DFT results

r2SCAN+D3(BJ) gives a neutral Li interstitial in V2WMoS8 (space group P-6m2) (36-atom cell, from the pure elements) an energy of formation of -2.05 eV. HSE gives a neutral Pt-on-Sc antisite (Pt_Sc) (14-fold site) in intermetallic Sc4Pt2PdAg (space group R-3m) (vs. pure elements, 32 atoms/cell) (remark: doubtful: it includes the strain energy of another functional's geometry) an energy of formation of 0.22 eV. HSE gives a neutral vacant Pd site (Va_Pd) in Pd2InO4 (palladium indium oxide) (space group I4_1/a) (vs. pure elements, 28 atoms/cell) (remark: doubtful: it includes the strain energy of another functional's geometry) an energy of formation of 5.62 eV. BEEF-vdW gives a neutral vacant Ir site (Va_Ir) in Ca2IrSi (calcium iridium silicide) (space group R3m) (vs. pure elements, 28 atoms/cell) an energy of formation of 2.14 eV. r²SCAN predicts that a neutral vanadium-on-Cr antisite in intermetallic TiV2Cr (space group P4/mmm) (vs. pure elements, 32 atoms/cell) has an energy of formation of -0.11 eV. GGA-PBEsol gives a neutral Sc vacancy (8-fold site) in Sc3Rh4Ga (space group R-3m) (32-atom cell, from the pure elements) an energy of formation of 3.63 eV. rMS-RPBEl predicts that a neutral Ag-on-Sc antisite (next to 6 Ag, 4 Mg and 4 Sc) in Mg2Sc3Ag3 (space group P-1) (32-atom cell, from the pure elements) (remark: doubtful: it includes the strain energy of another functional's geometry) has an energy of formation of 0.29 eV. HSE gives a neutral As vacancy in Ba4AsSe2 (space group P21/m) (28-atom cell, from the pure elements) (remark: doubtful: it includes the strain energy of another functional's geometry) an energy of formation of 3.68 eV. HSE gives a neutral vacant Hg site (Va_Hg) (site 2 of 2) in Cd3Hg2ZnS6 (cadmium mercury zinc sulfide) (space group P3m1) (vs. pure elements, 48 atoms/cell) (remark: doubtful: it includes the strain energy of another functional's geometry) an energy of formation of 3.50 eV. r2SCAN+D3(BJ) gives a neutral vacant Se site (Va_Se) (2-fold site) in InGaSe3 (indium gallium selenide) (space group C2/m) (vs. pure elements, 30 atoms/cell) an energy of formation of 2.45 eV. GGA-PBEsol gives a neutral C self-interstitial (C_i) in C5NNb6 (space group P-31m) (vs. pure elements, 36 atoms/cell) an energy of formation of 3.67 eV. r²SCAN predicts that a neutral Te-on-In antisite in Ni2InTe (space group Pbcm) (32-atom cell, from the pure elements) has an energy of formation of -0.18 eV. PBEsol+D3(BJ) gives a neutral Zn-on-Au antisite (Zn_Au) in RbAuZnS2 (rubidium gold zinc sulfide) (space group Cmme) (vs. pure elements, 30 atoms/cell) (remark: doubtful: it includes the strain energy of another functional's geometry) an energy of formation of 0.92 eV. r²SCAN gives a neutral Ra self-interstitial (Ra_i) in MnO6RaTe (space group P312) (vs. pure elements, 27 atoms/cell) an energy of formation of 0.62 eV. BEEF-vdW predicts that neutral interstitial B (B_i) in intermetallic SrZn2In (space group R3m) (vs. pure elements, 32 atoms/cell) (remark: doubtful: it includes the strain energy of another functional's geometry) has an energy of formation of 1.61 eV. MACE-MPA-0+D3(BJ) (machine-learned potential) gives a neutral Cs vacancy (next to 4 F and 2 H) in Cs5HF4 (space group I4/m) (30-atom cell, from the pure elements) an energy of formation of 1.88 eV. r2SCAN+SOC gives a neutral Cu-on-Zr antisite (site 2 of 2) in ZrCuGa (space group Imm2) (24-atom cell, from the pure elements) (remark: doubtful: it includes the strain energy of another functional's geometry) an energy of formation of 2.33 eV. HSE gives a neutral vacant Au site (Va_Au) in intermetallic Au4In5Sn3 (space group Fmm2) (vs. pure elements, 24 atoms/cell) (remark: doubtful: it includes the strain energy of another functional's geometry) an energy of formation of 1.09 eV. LDA gives a neutral Sb self-interstitial (Sb_i) in As3Ga8P2Sb3 (space group P3m1) (vs. pure elements, 48 atoms/cell) (remark: doubtful: it includes the strain energy of another functional's geometry) an energy of formation of 2.95 eV. SevenNet-0 (machine-learned potential) predicts that a neutral Cu interstitial in CaScCuS2Te (space group Cmcm) (36-atom cell, from the pure elements) has an energy of formation of 0.52 eV. r²SCAN predicts that a neutral vacant Te site (Va_Te) (site 3 of 3) in MgS3Te3Zn5 (space group P3m1) (vs. pure elements, 36 atoms/cell) has an energy of formation of 2.49 eV. PET-OMAD-S (machine-learned potential) gives a neutral Ga vacancy in Ir2ZnGa (space group Fm-3m) (32-atom cell, from the pure elements) an energy of formation of 3.46 eV. PET-MAD-S 1.6 (machine-learned potential) gives a neutral H interstitial in IrSn4 (space group C2/m) (30-atom cell, Ir-rich) an energy of formation of 0.55 eV. GGA-PBEsol gives neutral interstitial O (O_i) in intermetallic TaNb15 (space group Cmmm) (32-atom host supercell, Nb-rich regime) an energy of formation of -3.98 eV. PET-OMat-S+D3(BJ) (machine-learned potential) predicts that a neutral vacant Al site (Va_Al) (site 1 of 4) in Al4In4P5Sb3 (space group Pm) (vs. pure elements, 64 atoms/cell) has an energy of formation of 2.62 eV. GGA-PBEsol predicts that a neutral vacant Sn site (Va_Sn) in intermetallic Ca3Sn (space group P6_3/m) (24-atom host supercell, Ca-rich regime) has an energy of formation of 1.45 eV. GGA-PBEsol predicts that a neutral Zn vacancy (next to 4 Se) in CdZn4SSe4 (space group I-4m2) (30-atom cell, from the pure elements) has an energy of formation of 3.30 eV. r²SCAN gives a neutral Ge-on-Si antisite (Ge_Si) (site 7 of 7) in GeSi13 (space group P1) (42-atom host supercell, Ge-rich regime) an energy of formation of 0.03 eV. PET-OMAD-S (machine-learned potential) predicts that neutral interstitial H (H_i) in BaPdN (barium palladium nitride) (space group P4_2/mmc) (vs. pure elements, 24 atoms/cell) has an energy of formation of 0.07 eV. r²SCAN predicts that a neutral Zn self-interstitial (Zn_i) in zinc metavanadate (space group Amm2) (vs. pure elements, 36 atoms/cell) has an energy of formation of -2.15 eV. LDA gives neutral interstitial Cu (Cu_i) in AuF12Sb2 (space group P-1) (vs. pure elements, 30 atoms/cell) (remark: doubtful: it includes the strain energy of another functional's geometry) an energy of formation of -0.76 eV. TM gives a neutral Te vacancy (site 3 of 7) in Nb3WSeTe7 (space group Cm) (36-atom cell, from the pure elements) (remark: doubtful: it includes the strain energy of another functional's geometry) an energy of formation of 2.92 eV.